| Formula | Space group | Case | Method | Remark | Result |
|---|---|---|---|---|---|
| orthorhombic uranium(VI) oxide | P212121, No. 19 | substitutional tantalum impurity at the uranium site, substitution level 1/8 | PBEsol | - | net spin moment of the cell 1 μB; largest spin moment on one atom 0.529 μB |
| In6Al2PtO8 | Fm-3m | - | HSE06 | - | longitudinal speed of sound in a polycrystal 5.699 km/s; transverse speed of sound in a polycrystal 2.991 km/s; elastic Debye temperature 409.0 K |
| tetragonal CuAg | P4/mmm, No. 123 | (110) facet, 8.2 Å slab | r2SCAN | - | mean distance to the nearest neighbour 2.587 Å; distance between the film's outermost nuclei 6.142 Å; shortest distance between two atoms 2.386 Å |
| orthorhombic Pd5Si | Cmcm, No. 63 | neutral palladium vacancy defect (next to 11 Pd and 1 Si), 36 atoms per supercell | HSEsol | - | density of states within about 0.4 eV of the Fermi level 0.464 states/eV per atom |
| tetragonal GaRhRuTa | I-4m2, No. 119 | (100) facet, 4.1 Å slab | r2SCAN | - | surface energy 2.4 J/m² |
| Cu3PS4 | Pmn21 | Sb substituting for S (site 1 of 3), 1 in 16 | SevenNet-l3i5+D3(BJ) (machine-learned potential) | - | substitution energy 1.4 eV |
| rocksaline MoMgN2 | - | substitutional hafnium impurity at the magnesium site, substitution level 1/8 | HSE06 | - | calculated widest gap near the Fermi level 0.927 eV; calculated gap between filled and empty levels 0.000 eV |
| rhombohedral Cr2Ti2CN3 | R-3m, No. 166 | (11-20) facet, 4.4 Å slab | PBEsol | - | net moment 0.2 μB per atom |
| tetragonal ZnRh2Ta | I4/mmm, No. 139 | (100) facet, 8.1 Å slab | HISS+SOC | doubtful: it includes the strain energy of another functional's geometry | surface energy 2.7 J/m² |
| Mg3La4Y | P4/mmm | Ba substituting for La (13-fold site), 1 in 16 | HSE06 | - | density of states within about 0.4 eV of the Fermi level 0.971 states/eV per atom |
| tetragonal IrCo5Cr2 | I4/mmm, No. 139 | - | PBEsol | doubtful: the cell and its end members may not have kept one structure | energy of mixing from CrIr3 and CrCo3 in the Pm-3m structure 7.640 meV/atom |
| trigonal GaRaAs | P3m1, No. 156 | (11-20) facet, 8.7 Å slab | SG4 | doubtful: it includes the strain energy of another functional's geometry | surface energy 0.5 J/m² |